orthorhombic CuMnSe₃Sr (Cmcm), neutral point defect Seᵢ, 36-atom supercell, referenced to the pure elements / r2SCAN / formation energy 1.39 eV
rhombohedral Al₈Cr₅ (R3m), point defect Si_{Al} (next to 9 Al and 3 Cr), 1 of 16 replaced / MACE-MPA-0 (machine-learned potential) / substitution energy -0.30 eV
Ca3Cu7Zn2 (R-3m) / MACE-MPA-0 (machine-learned potential) / volume 17.0 Å³ per atom
tetragonal Ba₃Hf₂O₇ (I4/mmm), point defect Ca_{Ba} (9-fold site), 1 of 6 replaced / r2SCAN / substitution energy 0.35 eV
tetragonal BiFeO₄ (I4₁md) / HSE06 / net magnetic moment 0.50 μB per atom
cubic Al₂BRh₆ (Fm3̄m), point defect In_{Al}, 1 of 8 replaced / r2SCAN / density of states within about 0.4 eV of the Fermi level 0.708 states/eV per atom
zinc-blende BeS (F4̄3m), point defect Sb_{S}, 1 of 27 replaced / r2SCAN / substitution energy 5.12 eV
CoCrP2 (P21/m), (001) surface, 17.3 Å film / HSE06 / calculated band gap 0.00 eV
tetragonal AgBaGe₂Mg (I4̄m2) / PET-OMAD-S (machine-learned potential) / formation energy -0.45 eV per atom
monoclinic GaInTe₃ (P2₁/c), (001)-oriented surface, 16.6 Å slab / r2SCAN / surface energy 0.29 J/m²
Cl₂Fr₄O, thin (100)-oriented layer, approximately 14 Å thick, indexed in the ordered unit cell, with Cs on the outermost Fr sites / optPBE-vdW / electron affinity 2.24 eV
orthorhombic InSbSn₂Te₅ (Cmc2₁), ultrathin sheet, 2 ML / rVV10 (remark: doubtful) / hole mass (harmonic mean over directions) 0.180 m_e
InGa7P2As6 (Cmm2), neutral As vacancy (site 2 of 3), 32-atom cell, from the pure elements / PBEsol / formation energy 2.51 eV
BeAg2SiTe4 (I-4), Au substituting for Ag (site 1 of 2), 1 in 16 / r2SCAN / substitution energy 0.32 eV
tetragonal CuMoRh₂ (I4/mmm), neutral point defect Cu_{Rh}, 32-atom supercell / r2SCAN / density of states within about 0.4 eV of the Fermi level 0.577 states/eV per atom
MgMnIn4Se8 (R3m) / r²SCAN+rVV10 (remark: not the ground state) / density of states within about 0.4 eV of the Fermi level 0.100 states/eV per atom / spin polarisation near the Fermi level 92.80 % / largest spin moment on one atom 4.500 μB
orthorhombic CrPd₆Zn (Pmmm), point defect Pt_{Pd} (next to 2 Cr, 8 Pd and 2 Zn), 1 of 24 replaced / r2SCAN / substitution energy -0.17 eV
cubic Cl₆FeFr₂Na (Fm3̄m), neutral point defect Va_{Cl}, 30-atom supercell, referenced to the pure elements / PBEsol / formation energy 1.30 eV
monoclinic Cu₂Se₂SiTe₂Zn (C2), point defect As_{Te}, 1 of 12 replaced / PET-OMat-S (machine-learned potential) / substitution energy 0.34 eV
tetragonal BiInPt₅ (P4/mmm) / WC / density of states within about 0.4 eV of the Fermi level 0.403 states/eV per atom
rhombohedral CoFe₃Ta₂ (R3̄m), neutral point defect Co_{Fe}, 24-atom supercell / PBEsol+DMFT / largest lasting moment of a d shell in the paramagnet 0.844 μB / largest instantaneous moment of a d shell 1.990 μB
tetragonal CoTa₂ (I4/mcm), point defect Bi_{Ta}, 1 of 16 replaced / SevenNet-0 (machine-learned potential) / substitution energy 1.66 eV
BaW2O6 (C2/m), K substituting for Ba, 1 in 4 / PBEsol / density of states within about 0.4 eV of the Fermi level 0.162 states/eV per atom
monoclinic Au₃In₂Pd (C2/m), (100)-oriented surface, 12.0 Å slab / OFR2 (remark: doubtful: it includes the strain energy of another functional's geometry) / surface energy 1.02 J/m²
orthorhombic Pb₅Se₂Te₃ (Immm), (100)-oriented surface, 6.7 Å slab / WC (remark: doubtful: the cells may differ in a second way, such as a distortion that only some of them made, so their differences needn't come from the stated change) / electron affinity 4.17 eV
CrB-type GeY, (110)-oriented surface, 7.9 Å slab / r2SCAN / surface energy 1.64 J/m²
trigonal Mo₂Se₆Ti (P3m1), point defect As_{Se} (site 6 of 6), 1 of 24 replaced / rVV10 / substitution energy 1.28 eV
Ga3AlAs4 (P21), Cd substituting for Ga (site 3 of 3), 1 in 12 / r2SCAN / lattice constant a 6.989 Å / lattice constant b 6.982 Å / lattice constant c 6.982 Å / mean distance from the doped site to its 4 nearest neighbours 2.641 Å / change in volume per atom 0.886 %
tetragonal Mg₄Se₅Zn (I4̄m2) / PBEsol / elastic constant C13 44.27 GPa / elastic constant C33 66.04 GPa / elastic constant C44 23.53 GPa / Poisson's ratio (Hill average) 0.350 / longitudinal speed of sound in a polycrystal 4.492 km/s / transverse speed of sound in a polycrystal 2.155 km/s
orthorhombic Al₄Co₂CuNi (Pmm2), point defect Ru_{Co} (site 1 of 2), 1 of 8 replaced / PBEsol / density of states within about 0.4 eV of the Fermi level 0.411 states/eV per atom
cubic UV₂ (Fd3̄m) / r2SCAN / density of states within about 0.4 eV of the Fermi level 1.618 states/eV per atom
rhombohedral CGe₈Sn (R3m) / r²SCAN+rVV10 / density of states within about 0.2 eV of the Fermi level 0.077 states/eV per atom